Simulation summary

When PAsO4 (space group Pnma) is calculated with MACE-MPA-0+D3(BJ) (machine-learned potential), the lowest optical-branch frequency at the BZ center (negative for an imaginary mode) is -29.09 cm-1.

We ran PBEsol on osbornite (TiN) (under uniaxial strain of +1% in the [110] direction, other dimensions fixed) and found that its lowest optical-branch frequency at the BZ center (negative for an imaginary mode) is 518.3 cm-1.